Q: What does r2SCAN+rVV10 give for B3PN2 in Cmcm?
A: The density ρ is 2.253 g/cm3, the mean nearest-neighbor separation is 1.535 angstrom, the a is 8.234 angstrom, the lattice parameter b is 4.746 angstrom, the lattice constant c is 6.896 angstrom and the average distance between N and its 3 nearest neighbours is 1.479 angstrom.

Task: estimate the r2SCAN+D3(BJ) result for orthorhombic PF3 in Ama2, No. 40 (at 2 GPa).
Answer: density ρ 2.505 g/cm3, mean nearest-neighbor separation 1.581 angstrom, shortest P nearest-neighbour distance 1.580 angstrom and longest P–neighbour distance in the first coordination sphere 1.585 angstrom

Task: estimate the r2SCAN meta-GGA result for Ba3SrZn4In4 in Pm.
Answer: density ρ 5.856 g/cm3, mean nearest-neighbor separation 3.024 angstrom, a 8.302 angstrom, lattice parameter b 4.974 angstrom, lattice constant c 8.384 angstrom and lattice angle β of the conventional cell 91.84 deg

Q: What does r2SCAN meta-GGA give for hexagonal Cd3S2Te in P63mc, No. 186?
A: The density ρ is 5.150 g/cm3, the mean nearest-neighbor separation is 2.588 angstrom, the a is 4.310 angstrom, the lattice constant c is 21.21 angstrom and the mean distance d_avg of the 4 nearest atoms from the Cd site is 2.649 angstrom.

Q: What does r2SCAN meta-GGA give for tetragonal Sc2HfN3 in I4/mmm, No. 139?
A: The density ρ is 7.536 g/cm3, the mean nearest-neighbor separation is 2.232 angstrom, the a is 3.186 angstrom, the lattice constant c is 13.47 angstrom and the mean distance d_avg of the 6 nearest atoms from the Hf site is 2.242 angstrom.

Q: What does r2SCAN meta-GGA give for rhombohedral InGa4Al2As7 in R3m, No. 160?
A: The density ρ is 4.891 g/cm3, the mean nearest-neighbor separation is 2.464 angstrom, the a is 4.052 angstrom, the lattice constant c is 69.63 angstrom and the mean distance d_avg of the 4 nearest atoms from the As site is 2.484 angstrom.

Q: What does r2SCAN meta-GGA give for monoclinic Ag2H6As2IBr in Pm, No. 6?
A: The density ρ is 4.129 g/cm3, the mean nearest-neighbor separation is 1.878 angstrom, the a is 4.390 angstrom, the lattice parameter b is 6.221 angstrom, the lattice constant c is 8.711 angstrom and the lattice angle β of the conventional cell is 102.1 deg.

Task: estimate the r2SCAN meta-GGA result for orthorhombic WS3 in Imma, No. 74.
Answer: density ρ 5.986 g/cm3, mean nearest-neighbor separation 2.320 angstrom, a 6.723 angstrom, lattice parameter b 8.200 angstrom, lattice constant c 5.637 angstrom and average distance between W and its 6 nearest neighbours 2.361 angstrom

Task: estimate the r2SCAN meta-GGA result for InAg3 in Pmmm.
Answer: density ρ 9.828 g/cm3, mean nearest-neighbor separation 2.917 angstrom, a 3.014 angstrom, lattice parameter b 4.128 angstrom, lattice constant c 5.956 angstrom and mean distance d_avg of the 12 nearest atoms from the In site 2.987 angstrom

Experimentally, NbCoSn (F-43m) has a density of 8.51 g/cm³ (half-Heusler, polycrystal, 99.86% dense, spark plasma sintered, Archimedes) and a = 5.947 Å (MgAgAs type, powder).
Task: estimate the r2SCAN meta-GGA result for half-Heusler NbCoSn.
Answer: density ρ 8.620 g/cm3, mean nearest-neighbor separation 2.568 angstrom, a 5.929 angstrom and mean distance d_avg of the 4 nearest atoms from the Nb site 2.568 angstrom

Q: What does DFT (PBEsol) give for orthorhombic SrLuAgSe3 in Cmcm, No. 63?
A: The density ρ is 6.976 g/cm3, the mean nearest-neighbor separation is 2.704 angstrom, the a is 4.090 angstrom, the lattice parameter b is 13.57 angstrom, the lattice constant c is 10.42 angstrom and the mean distance d_avg of the 6 nearest atoms from the Lu site is 2.854 angstrom.

Task: estimate the r2SCAN meta-GGA result for B5N2PAs2 in R3m.
Answer: density ρ 4.296 g/cm3, mean nearest-neighbor separation 1.763 angstrom, a 3.075 angstrom, lattice constant c 37.23 angstrom and average B-site bond length (first coordination sphere) 1.855 angstrom

Q: What does r2SCAN meta-GGA give for tetragonal Ge3C in P-4m2, No. 115?
A: The density ρ is 5.630 g/cm3, the mean nearest-neighbor separation is 2.168 angstrom, the a is 3.605 angstrom, the lattice constant c is 5.217 angstrom and the mean distance d_avg of the 4 nearest atoms from the C site is 2.103 angstrom.

Task: estimate the r2SCAN meta-GGA result for rhombohedral Lu2ScBiO6 in R3, No. 146 (remark: doubtful: two programs disagree under PBEsol).
Answer: density ρ 8.440 g/cm3 and lattice constant c 14.90 angstrom

Task: estimate the HSE06 hybrid DFT result for cubic CsRbV2N4 in F-43m, No. 216.
Answer: density ρ 4.473 g/cm3, mean nearest-neighbor separation 2.191 angstrom, a 8.236 angstrom, average distance between Rb and its 20 nearest neighbours 3.475 angstrom and average distance between Cs and its 20 nearest neighbours 3.476 angstrom

Q: What does r2SCAN meta-GGA give for orthorhombic Cr2MoIr6Zn3 in Cmmm, No. 65?
A: The density ρ is 15.73 g/cm3, the mean nearest-neighbor separation is 2.574 angstrom, the a is 3.904 angstrom, the lattice parameter b is 11.75 angstrom, the lattice constant c is 7.130 angstrom and the average distance between Mo and its 12 nearest neighbours is 2.701 angstrom.

Task: estimate the HSE06 hybrid DFT result for triclinic In2GaAlSbAs3 in P1, No. 1.
Answer: density ρ 5.170 g/cm3, mean nearest-neighbor separation 2.534 angstrom, a 6.014 angstrom, lattice parameter b 6.017 angstrom, lattice constant c 7.315 angstrom and average distance between As and its 4 nearest neighbours 2.567 angstrom

Q: What does r2SCAN meta-GGA give for cubic MgMo2Se4 in Fd-3m, No. 227 (remark: not the ground state)?
A: The density ρ is 5.282 g/cm3, the mean nearest-neighbor separation is 2.601 angstrom, the a is 11.02 angstrom and the mean distance d_avg of the 4 nearest atoms from the Se site is 2.630 angstrom.

As measured, NbIr3 (L12, Pm-3m) has a density of 18.8 g/cm³.
Q: What does r2SCAN meta-GGA give for hexagonal NbIr3 in P63/mmc, No. 194?
A: The density ρ is 18.75 g/cm3, the mean nearest-neighbor separation is 2.735 angstrom, the a is 5.544 angstrom, the lattice constant c is 4.455 angstrom and the mean distance d_avg of the 12 nearest atoms from the Nb site is 2.765 angstrom.

Q: What does HSE06 hybrid DFT give for tetragonal Ba2GeSiN4 in I-4, No. 82?
A: The density ρ is 5.986 g/cm3, the mean nearest-neighbor separation is 2.024 angstrom, the a is 5.654 angstrom, the lattice constant c is 7.486 angstrom and the mean distance d_avg of the 4 nearest atoms from the Ba site is 2.773 angstrom.

Q: What does r2SCAN meta-GGA give for triclinic AcAg2BSeS3 in P1, No. 1?
A: The density ρ is 6.250 g/cm3, the mean nearest-neighbor separation is 2.244 angstrom, the a is 5.986 angstrom, the lattice parameter b is 6.003 angstrom, the lattice constant c is 6.020 angstrom and the average distance from S to the nearest atom is 1.927 angstrom.

Q: What does DFT (PBEsol) give for monoclinic Ra4Sr2Se3S3 in C2, No. 5?
A: The density ρ is 5.790 g/cm3, the mean nearest-neighbor separation is 3.150 angstrom, the a is 7.923 angstrom, the lattice parameter b is 13.74 angstrom, the lattice constant c is 7.917 angstrom and the lattice angle β of the conventional cell is 110.0 deg.

Q: What does HSE06 hybrid DFT give for Cs4Br2IClF4 in Amm2?
A: The density ρ is 3.921 g/cm3, the mean nearest-neighbor separation is 2.617 angstrom, the a is 6.148 angstrom, the lattice parameter b is 6.132 angstrom, the lattice constant c is 20.89 angstrom and the average distance from Cl to the nearest atom is 2.211 angstrom.

Q: What does r2SCAN meta-GGA give for tetragonal TiNbMoCu5 in P4/mmm, No. 123?
A: The density ρ is 8.586 g/cm3, the mean nearest-neighbor separation is 2.602 angstrom, the a is 3.783 angstrom, the lattice constant c is 7.491 angstrom and the mean distance d_avg of the 12 nearest atoms from the Cu site is 2.656 angstrom.

Task: estimate the r2SCAN meta-GGA result for monoclinic InGaAlP3 in Cm, No. 8.
Answer: density ρ 3.824 g/cm3, mean nearest-neighbor separation 2.392 angstrom, a 13.15 angstrom, lattice parameter b 3.958 angstrom, lattice constant c 5.618 angstrom and lattice angle β of the conventional cell 115.3 deg

Q: What does r2SCAN meta-GGA give for rhombohedral Ba2NiHg in R3m, No. 160?
A: The density ρ is 5.672 g/cm3, the mean nearest-neighbor separation is 3.032 angstrom, the a is 4.617 angstrom and the mean distance d_avg of the 3 nearest atoms from the Hg site is 2.666 angstrom.

Q: What does r2SCAN meta-GGA give for tetragonal Ta3W2V in P4/mmm, No. 123?
A: The density ρ is 16.14 g/cm3, the mean nearest-neighbor separation is 2.771 angstrom, the a is 3.215 angstrom, the lattice constant c is 9.566 angstrom and the mean distance d_avg of the 8 nearest atoms from the V site is 2.761 angstrom.

Task: estimate the r2SCAN meta-GGA result for orthorhombic MoNb2Al9 in Fmmm, No. 69.
Answer: density ρ 4.697 g/cm3, mean nearest-neighbor separation 2.687 angstrom, a 5.399 angstrom, lattice parameter b 8.485 angstrom, lattice constant c 16.19 angstrom and mean distance d_avg of the 12 nearest atoms from the Mo site 2.797 angstrom

Q: What does r2SCAN meta-GGA give for cubic Au6InSn in Fm-3m, No. 225?
A: The density ρ is 15.71 g/cm3, the mean nearest-neighbor separation is 2.980 angstrom, the a is 8.428 angstrom and the mean distance d_avg of the 12 nearest atoms from the Au site is 2.980 angstrom.

Q: What does r2SCAN meta-GGA give for MgCdZn2O4 in P-42m?
A: The density ρ is 5.370 g/cm3, the mean nearest-neighbor separation is 2.003 angstrom, the a is 4.697 angstrom, the lattice constant c is 4.645 angstrom and the mean distance d_avg of the 4 nearest atoms from the O site is 2.030 angstrom.

Q: What does r2SCAN meta-GGA give for orthorhombic WIn2SbO8 in Cmmm, No. 65?
A: The density ρ is 7.437 g/cm3, the mean nearest-neighbor separation is 1.983 angstrom, the a is 6.697 angstrom, the lattice parameter b is 6.903 angstrom, the lattice constant c is 6.407 angstrom and the mean distance d_avg of the 6 nearest atoms from the W site is 1.952 angstrom.

As measured, HfB (cubic B1, Fm-3m) has a density of 12.8 g/cm³ (theoretical, from lattice).
Q: What does r2SCAN meta-GGA give for HfB in Cmcm?
A: The density ρ is 12.22 g/cm3, the mean nearest-neighbor separation is 2.208 angstrom, the a is 3.503 angstrom, the lattice parameter b is 9.121 angstrom, the lattice constant c is 3.221 angstrom and the mean distance d_avg of the 7 nearest atoms from the Hf site is 2.544 angstrom.